Calculated properties

Within rSCAN, molybdenum at the tungsten position in W2B (#140) (-2% biaxial strain in the (001) plane, 1/16 doping) is found to have an electronic DOS in a window of about ±0.4 eV centered on the Fermi energy of 0.516 states/eV per atom.
Experimentally, SiO2 (phase not stated) has an electron affinity of 0.9 eV. Within r2SCAN+D3(BJ), the (100) facet of alpha-cristobalite SiO2 (#96) (film thickness 10.1 Å) is found to have an electron affinity (EA) of 4.24 eV.
In3AlN4 (Pm) was studied in GFN1-xTB (tight binding), where its maximum phonon frequency at Γ (simulation cell) equals 472.8 cm^-1.
Within LDA (VWN), the (110) facet of L10 AuAg (film thickness 10.3 Å) (remark: doubtful: it includes the strain energy of another functional's geometry) is found to have a surface energy σ of 1.36 J m⁻².